First-principles data

At the LDA level, Ba6PtNi in P-31c shows a density of states within about 0.4 eV of the Fermi level of 0.857 states/eV per atom.
At the r2SCAN+rVV10 level, the neutral O interstitial in TaMo3Se7Te in P3m1, trigonal (supercell of 36 atoms) (remark: doubtful: the cells may differ in a second way, such as a distortion that only some of them made, so their differences needn't come from the stated change) shows a density of states within about 0.4 eV of the Fermi level of 0.243 states/eV per atom.
According to r2SCAN-L, Na3HgF6 in R3 (remark: doubtful: the average over energy may be far from the value at the Fermi level itself, and can even change the other way) has a density of states within about 0.4 eV of the Fermi level of 0.551 states/eV per atom.
At the HISS level, a N-on-C substitution in a sheet of Nb2CSe2 (1 out of 9) (remark: doubtful: the cells may differ in a second way, such as a distortion that only some of them made, so their differences needn't come from the stated change) shows a density of states within about 0.4 eV of the Fermi level of 0.133 states/eV per atom.
At the r2SCAN+rVV10 level, VCr2AlB4 (vanadium chromium aluminum boride) in Pmmm, orthorhombic shows a density of states within about 0.4 eV of the Fermi level of 0.365 states/eV per atom.
At the r²SCAN level, a neutral Bi-on-Zr antisite in ZrPd6Bi in P4/mmm (32-atom cell) shows a density of states within about 0.4 eV of the Fermi level of 0.434 states/eV per atom.
According to rev-vdW-DF2, CaAuAl intermetallic in Pnma, orthorhombic has a density of states within about 0.4 eV of the Fermi level of 0.442 states/eV per atom.
At the rVV10 level, Bi substituting for Ta in 3R-TaSe2 in R3m (25% Bi) shows a density of states within about 0.4 eV of the Fermi level of 0.411 states/eV per atom.
At the BEEF-vdW level, a Ga-on-Al substitution in Ca2Cu4Zn3Al intermetallic in P-4m2, tetragonal (1 out of 4) shows a density of states within about 0.4 eV of the Fermi level of 0.453 states/eV per atom.
At the HISS level, the neutral H interstitial in YWO4 (yttrium tungsten oxide) in C2/c, monoclinic (supercell of 24 atoms) shows a density of states within about 0.4 eV of the Fermi level of 0.175 states/eV per atom.
At the GGA-PBEsol level, a neutral Ni vacancy defect (site 2 of 3) in Ir3Ni5 intermetallic in Cmmm, orthorhombic (supercell of 32 atoms) shows a density of states within about 0.4 eV of the Fermi level of 1.539 states/eV per atom.
At the SOGGA11 level, NbVC (niobium vanadium carbide) in P3m1, trigonal shows a density of states within about 0.4 eV of the Fermi level of 0.618 states/eV per atom.
At the SG4 level, HfZr3V3N7 (hafnium zirconium vanadium nitride) in R3m, rhombohedral shows a density of states within about 0.4 eV of the Fermi level of 0.562 states/eV per atom.
At the SCAN+rVV10 level, a Pd-on-Ni substitution in BaNi2Cu3 intermetallic in Cmcm, orthorhombic (1 out of 8) shows a density of states within about 0.4 eV of the Fermi level of 0.679 states/eV per atom.
At the TPSS level, MnAl11Au intermetallic in Cm, monoclinic shows a density of states within about 0.4 eV of the Fermi level of 0.435 states/eV per atom.
At the r²SCAN level, a Co-on-Ni substitution (next to 2 Ni and 10 Pt) in Pt13Ni3 intermetallic in Amm2, orthorhombic (1 out of 6) shows a density of states within about 0.4 eV of the Fermi level of 1.113 states/eV per atom, a spin polarisation near the Fermi level of -29.20 %, a net spin moment of the cell of 14.62 μB and a largest spin moment on one atom of 2.270 μB.
According to GGA-PBEsol, Cu substituting for Ag in LaY4Ag in P4/mmm (1 in 4) has a density of states within about 0.4 eV of the Fermi level of 1.400 states/eV per atom.
According to LAK, a Ge-on-Al substitution (next to 10 Al and 2 Ni) in nickel trialuminide (NiAl3) in Pmmm, orthorhombic (1 out of 24) has a density of states within about 0.4 eV of the Fermi level of 0.365 states/eV per atom.
According to r2SCAN+rVV10, Zr substituting for Sc (8-fold site) in Sc3PtNi2 in P4/mmm (1 in 12) has a density of states within about 0.4 eV of the Fermi level of 0.637 states/eV per atom.
At the GGA-PBEsol level, Cu2Al3 intermetallic in C2/m, monoclinic shows a density of states within about 0.4 eV of the Fermi level of 0.307 states/eV per atom.
According to HSE, a neutral Zn vacancy defect in HfRhPtZn intermetallic in I-4m2, tetragonal (supercell of 32 atoms) has a density of states within about 0.4 eV of the Fermi level of 0.262 states/eV per atom.
According to GAM, a neutral Y self-interstitial in YAl6 intermetallic in P4/nbm, tetragonal (supercell of 28 atoms) has a density of states within about 0.4 eV of the Fermi level of 0.391 states/eV per atom.
According to GGA-PBEsol, Ta2SnSe4 (tantalum tin selenide) in Cm, monoclinic has a density of states within about 0.4 eV of the Fermi level of 0.324 states/eV per atom.
According to HSE12s, an In-on-Zn substitution (next to 3 Hf, 8 Ni and 3 Zn) in HfNi3Zn2 intermetallic in P-3m1, trigonal (1 out of 12) has a density of states within about 0.4 eV of the Fermi level of 0.432 states/eV per atom.